Calculated properties

r2SCAN+SOC predicts that neutral V_Pd (10-fold site) in BaPt4Pd8 (C2/m) (supercell size: 26 atoms, reference: pure elements) (remark: doubtful: it includes the strain energy of another functional's geometry) has a defect formation energy of 1.05 eV. DFT-r2SCAN predicts that neutral V_Mg in Mg2Y3CrS8 (R-3m) (supercell size: 28 atoms, reference: pure elements) has a defect formation energy of 5.73 eV. DFT (LDA) predicts that neutral V_Ti in Ti2RuB2 (P4/mbm) (supercell size: 30 atoms, reference: pure elements) (remark: doubtful: it includes the strain energy of another functional's geometry) has a defect formation energy of 5.88 eV. SevenNet-0+D3(BJ) (machine-learned potential) predicts that neutral O_i in Ga2AlTe3 (C2/m) (supercell size: 36 atoms, reference: pure elements) has a defect formation energy of -3.33 eV. DFT-r2SCAN gives neutral V_In (site 2 of 4) in In6P5As (Pmm2) (supercell size: 24 atoms, reference: pure elements) a defect formation energy of 4.78 eV. SCAN+rVV10 gives neutral O_i in ordered In0.625Al0.375As0.5Sb0.5 (R3m) (supercell size: 48 atoms, reference: pure elements) (remark: doubtful: it includes the strain energy of another functional's geometry) a defect formation energy of -1.23 eV. optPBE-vdW gives neutral H_i in Zr6ZnSb2 (P31m) (supercell size: 27 atoms, reference: pure elements) (remark: doubtful: it includes the strain energy of another functional's geometry) a defect formation energy of -0.70 eV. PET-OMat-S+D3(BJ) (machine-learned potential) predicts that neutral V_Cl in Y2GeCl2 (R-3m) (supercell size: 35 atoms, reference: pure elements) has a defect formation energy of 4.51 eV. DFT-PBEsol gives neutral V_La (site 1 of 7) in La13Zn2 (P-1) (supercell size: 30 atoms, chemical potential limit: La-rich) a defect formation energy of 1.52 eV. rVV10 gives a neutral S vacancy (site 3 of 5) in HfTi4S10 (P-3m1) (45-atom cell, from the pure elements) a defect formation energy of 2.10 eV. DFT-PBEsol gives neutral V_Pt (site 2 of 5) in Mg3Pt12Ag (P4/mmm) (supercell size: 32 atoms, reference: pure elements) a defect formation energy of 1.44 eV. DFT-PBEsol gives a neutral V vacancy in VRh7 (Fm-3m) (32-atom cell, Rh-rich) a defect formation energy of 1.09 eV. DFT-r2SCAN gives neutral Ru_Co in SrRuCoAs2 (I-4m2) (supercell size: 25 atoms, reference: pure elements) a defect formation energy of -0.42 eV. PET-OMAD-S (machine-learned potential) gives a neutral N interstitial in Ir3B2 (Fdd2) (30-atom cell, B-rich) a defect formation energy of 3.16 eV. r2SCAN+D3(BJ) predicts that neutral I_Br in Na3BrI2 (Immm) (supercell size: 30 atoms, reference: pure elements) has a defect formation energy of 0.54 eV. BEEF-vdW gives neutral V_Mg (site 2 of 3) in ordered Mg0.5Cd0.5S (P3m1) (supercell size: 48 atoms, reference: pure elements) (remark: doubtful: it includes the strain energy of another functional's geometry) a defect formation energy of 5.79 eV. DFT (LDA) gives neutral V_As (site 2 of 4) in Ga6NAs4Sb (Cm) (supercell size: 36 atoms, reference: pure elements) (remark: doubtful: it includes the strain energy of another functional's geometry) a defect formation energy of 1.74 eV. DFT-PBEsol predicts that neutral Al_Sb (site 4 of 4) in ordered In0.875Al0.125Sb (Amm2) (supercell size: 32 atoms, reference: pure elements) has a defect formation energy of 1.76 eV. DFT-r2SCAN predicts that a neutral Mo vacancy (site 2 of 2) in Mo2Rh5Co (Amm2) (32-atom cell, from the pure elements) has a defect formation energy of 2.60 eV. r2SCAN+SOC gives neutral Pd_Ga (6-fold site) in ScPdGa4 (P21/m) (supercell size: 24 atoms, reference: pure elements) (remark: doubtful: it includes the strain energy of another functional's geometry) a defect formation energy of -1.00 eV. MACE-MPA-0 (machine-learned potential) gives neutral V_Ti (site 1 of 2) in ordered Zr0.25Ti0.75Pd3 (P4/mmm) (supercell size: 32 atoms, reference: pure elements) a defect formation energy of 2.57 eV. DFT-HSE06 gives neutral V_Sr in SrMg9Y2 (R-3m) (supercell size: 48 atoms, reference: pure elements) (remark: doubtful: it includes the strain energy of another functional's geometry) a defect formation energy of 2.24 eV. OFR2 gives neutral V_Mg in MgTiPt6 (P4/mmm) (supercell size: 32 atoms, reference: pure elements) (remark: doubtful: it includes the strain energy of another functional's geometry) a defect formation energy of 3.40 eV. DFT (LDA) gives neutral V_Ge (site 5 of 15) in ordered Sn0.0625Ge0.9375 (R3m) (supercell size: 48 atoms, chemical potential limit: Sn-rich) (remark: doubtful: it includes the strain energy of another functional's geometry) a defect formation energy of 2.73 eV. PET-OMat-S (machine-learned potential) gives neutral V_Ga (site 2 of 2) in Ga2B3N5 (Cm) (supercell size: 30 atoms, reference: pure elements) a defect formation energy of 4.69 eV. MACE-MPA-0 (machine-learned potential) gives neutral V_Zr (site 1 of 2) in Zr2MoN3 (C2/m) (supercell size: 36 atoms, reference: pure elements) a defect formation energy of 2.97 eV. PET-MAD-S 1.6 (machine-learned potential) predicts that a neutral P interstitial in Y8ZnP3Te4 (R-3m) (32-atom cell, from the pure elements) has a defect formation energy of -1.22 eV. AM05 gives neutral V_Ti in TiSnS4 (P2221) (supercell size: 24 atoms, reference: pure elements) (remark: doubtful: it includes the strain energy of another functional's geometry) a defect formation energy of 5.20 eV. BEEF-vdW gives neutral H_i in WPt2Ni2 (C2/m) (supercell size: 30 atoms, reference: pure elements) (remark: doubtful: it includes the strain energy of another functional's geometry) a defect formation energy of 0.61 eV. DFT-HSE06 gives a neutral Ta vacancy in Ti3TaN (Pm-3m) (40-atom cell, from the pure elements) (remark: doubtful: it includes the strain energy of another functional's geometry) a defect formation energy of 2.31 eV. rVV10 predicts that neutral V_Te (site 3 of 5) in Bi3SbSTe5 (Cm) (supercell size: 30 atoms, reference: pure elements) has a defect formation energy of 1.57 eV. DFT-HSE06 gives a neutral Cu interstitial in BaCu2O3 (Cmmm) (36-atom cell, from the pure elements) (remark: doubtful: it includes the strain energy of another functional's geometry) a defect formation energy of 0.85 eV.